{"formula": "alpha-Hf", "case": "biaxially strained by -1% in the (10-10) plane", "xc": "HSEsol", "frequency of the lowest Γ-point optical mode (negative values denote imaginary frequencies) [cm-1]": 83.79}
{"formula": "HgHfF6 (mercury hafnium fluoride)", "sg": "R-3", "xc": "DFT (PBEsol)", "frequency of the lowest Γ-point optical mode (negative values denote imaginary frequencies) [cm-1]": 44.58, "relative permittivity εr (electronic contribution, averaged over directions)": 2.399, "long-wavelength index of refraction (isotropic average)": 1.549, "refractive index difference ne − no": 0.011}
{"formula": "Pb4SSe2Te", "sg": "P2/m", "case": "biaxially strained by +1.6% in the (001) plane", "xc": "PET-OMat-S (machine-learned potential)", "frequency of the lowest Γ-point optical mode (negative values denote imaginary frequencies) [cm-1]": -55.79}
{"formula": "ScCdNi4 intermetallic", "sg": "F-43m", "case": "ε_[001] = -1%, uniaxial", "xc": "MACE-MPA-0 (machine-learned potential)", "frequency of the lowest Γ-point optical mode (negative values denote imaginary frequencies) [cm-1]": 113.6}
{"formula": "NbAs (niobium arsenide)", "sg": "I41md", "case": "biaxially strained by -1% in the (110) plane", "xc": "DFT (PBEsol)", "frequency of the lowest Γ-point optical mode (negative values denote imaginary frequencies) [cm-1]": 151.3}
{"formula": "PdIn intermetallic", "sg": "Pm-3m", "case": "biaxially strained by +2% in the (111) plane", "xc": "DFT-LDA", "frequency of the lowest Γ-point optical mode (negative values denote imaginary frequencies) [cm-1]": 126.9}
{"formula": "LaBi2O4Br", "sg": "P4/mmm", "case": "+1.6% axial strain along [100] at fixed cross-section", "xc": "r2SCAN meta-GGA", "frequency of the lowest Γ-point optical mode (negative values denote imaginary frequencies) [cm-1]": 45.27, "relative permittivity εr (electronic contribution, averaged over directions)": 5.466, "long-wavelength index of refraction (isotropic average)": 2.338}
{"formula": "LaPt2Sn2 intermetallic", "sg": "I4/mmm", "xc": "MACE-MPA-0 (machine-learned potential)", "frequency of the lowest Γ-point optical mode (negative values denote imaginary frequencies) [cm-1]": 54.34}
{"formula": "Sr2LiO2Br", "sg": "R-3m", "xc": "DFT (PBEsol)", "frequency of the lowest Γ-point optical mode (negative values denote imaginary frequencies) [cm-1]": 52.15, "relative permittivity εr (electronic contribution, averaged over directions)": 3.357, "long-wavelength index of refraction (isotropic average)": 1.832, "refractive index difference ne − no": -0.111}
{"formula": "BaPdAlIn", "sg": "R3m", "case": "on the lattice of BaPdZnIn", "xc": "HSE06 hybrid DFT", "frequency of the lowest Γ-point optical mode (negative values denote imaginary frequencies) [cm-1]": 68.51}
{"formula": "Hf3TaO (hafnium tantalum oxide)", "sg": "Pm-3m", "case": "ε_[110] = +4.5%, uniaxial", "xc": "DFT (PBEsol)", "frequency of the lowest Γ-point optical mode (negative values denote imaginary frequencies) [cm-1]": 99.71}
{"formula": "NaZnSb (sodium zinc antimonide)", "sg": "F-43m", "xc": "DFT (PBEsol)", "frequency of the lowest Γ-point optical mode (negative values denote imaginary frequencies) [cm-1]": 122.0}
{"formula": "BeHg2Te3", "sg": "P3m1", "xc": "PET-MAD-S 1.6 (machine-learned potential)", "frequency of the lowest Γ-point optical mode (negative values denote imaginary frequencies) [cm-1]": 20.37, "κl,avg (300 K) [W/m-K]": 0.997, "300 K lattice thermal conductivity (LTC) transverse to the c axis [W/m-K]": 1.108, "c-axis κ_lat at 300 K [W/m-K]": 0.775, "orientation-averaged phonon thermal conductivity at 300 K for isotopically pure material [W/m-K]": 1.002}
{"formula": "Pt2CuAl intermetallic", "sg": "Fm-3m", "xc": "DFT (PBEsol)", "frequency of the lowest Γ-point optical mode (negative values denote imaginary frequencies) [cm-1]": 112.8}
{"formula": "Ca3NF3", "sg": "P21/m", "xc": "r2SCAN meta-GGA", "frequency of the lowest Γ-point optical mode (negative values denote imaginary frequencies) [cm-1]": 82.71, "relative permittivity εr (electronic contribution, averaged over directions)": 3.076, "long-wavelength index of refraction (isotropic average)": 1.754}
{"formula": "Rb2Cs2ThO4 (rubidium cesium thorium oxide)", "sg": "C2/m", "xc": "DFT (PBEsol)", "frequency of the lowest Γ-point optical mode (negative values denote imaginary frequencies) [cm-1]": 48.59, "relative permittivity εr (electronic contribution, averaged over directions)": 3.750, "long-wavelength index of refraction (isotropic average)": 1.936}